With r²SCAN+rVV10, we obtain for a surface O atom (bonded to Si, and to Ga of the adsorbate; 0.3 Å below the adsorbate-free surface's top heavy atom) beside the adsorbed product of the step O-GaCl2* + H → O-GaCl* + HCl (earlier: GaCl3 monomer binds at O-H and loses Cl as HCl) on α-cristobalite SiO2(101) with 4.9 single silanols per nm² (coverage 0.61 per nm²) (remark: the product may have lower forms) a bond length O-Si of 1.60 Å and a bond length O-Ga (to the adsorbate) of 1.82 Å.